a single Ir adatom on the Mo(100) surface was studied in transition-state theory on PBEsol (remark: the same calculation in r2SCAN+rVV10 missed its lab check on barriers; the prefactor is assumed, and may be tenfold off), where its single-path rate of place exchange between adatom and surface atom at 25 °C equals 7.7e-06 s⁻¹, its single-path rate of place exchange between adatom and surface atom at 100 °C equals 0.024 s⁻¹, its single-path rate of place exchange between adatom and surface atom at 250 °C equals 240 s⁻¹ and its single-path rate of place exchange between adatom and surface atom at 400 °C equals 39000 s⁻¹.
Within transition-state theory on PBEsol with r2SCAN+rVV10's prefactor, a single Mg adatom on the Al(100) surface (remark: the same calculation in r2SCAN+rVV10 missed its lab check on barriers; the prefactor is assumed, and may be tenfold off) is found to have a single-path rate of place exchange between adatom and surface atom at 25 °C of 1e+07 s⁻¹, a single-path rate of place exchange between adatom and surface atom at 100 °C of 1.6e+08 s⁻¹, a single-path rate of place exchange between adatom and surface atom at 250 °C of 3.5e+09 s⁻¹ and a single-path rate of place exchange between adatom and surface atom at 400 °C of 2e+10 s⁻¹.